DFT (r2SCAN) gives Nb2Te5 in P21/m, #11 a density of 6.72 g/cc, an energy above the convex hull of competing phases of 14 meV per atom, a cohesive energy per atom of 3.93 eV/atom and a N(E_F) of 0.14 per eV per atom.
DFT (r2SCAN) gives Al7Si4 in P-3, #147 (NM calculation) a density of 2.59 g/cc, a cohesive energy per atom of 3.90 eV/atom and a N(E_F) of 0.312 per eV per atom.